Calculated properties

crystal	system	theory	remark	result
Co monomer on Ta(110) with a quarter of the first-layer atoms replaced by Au	-	r2SCAN+rVV10	the added element's arrangement is assumed	shortest adatom–Ta bond length at the saddle point of the hop with the lowest activation energy 2.40 Å; z$_{TS}$ − z$_{top}$(clean) for the lowest-barrier hop 1.82 Å; Bader charge in the transition state (TS) of the easiest hop -0.10 e; adatom spin moment magnitude (Hirshfeld) at the lowest-barrier hopping saddle point 2.06 μB
amorphous indium gallium zinc oxide (In:Ga:Zn = 3:1:1 in atomic ratio) with interstitial hydrogen	168-atom cell, configuration 6	HSE06 + transition-state theory with r2SCAN prefactors	a learned potential made the glass; the activation energy is too high, to judge by measurements	log10 of the defect diffusivity in cm²/s, charge +1, 100 °C -19.9; log10 of the defect diffusivity in cm²/s, charge +1, 200 °C -16.3; log10 of the defect diffusivity in cm²/s, charge +1, 300 °C -13.8; log10 of the defect diffusivity in cm²/s, charge +1, 400 °C -12.1
amorphous indium-zinc oxide (1:5 In:Zn)	Zn atom (bonded to 5 O; 3.66 Å from the defect) at an O vacancy (charge 0; the missing O was bonded to 1 In and 3 Zn; nearest metals In at 2.1 Å, Zn at 2.2 Å, Zn at 2.5 Å, Zn at 2.7 Å and Zn at 3.1 Å)	r2SCAN	not checked against measurements; a learned potential made the glass; it may ionize in a larger cell; with the core hole its sign may differ	Zn 1s binding energy shift in the initial-state approximation, relative to the Zn mean in the pristine film -0.27 eV; ΔE$_B$(Zn 1s, initial state) with respect to the same site in the defect-free cell 0.10 eV
GaN(0001) with three Cl for every four top Ga atoms	reaction Ga* + Cl* + H(Me2amd)(g) → Ga(Me2amd)* + HCl(g) (Me2amd = N,N'-dimethylacetamidinate) at a top Ga atom (originally bonded to 3 N and 2 Cl), surface unit cell of 1.05 nm²	ωB97M-V//r2SCAN+rVV10	not checked against measurements; the polar slab has an unscreened field	ΔE$_{rxn}$ for the ligand-uptake step -0.03 eV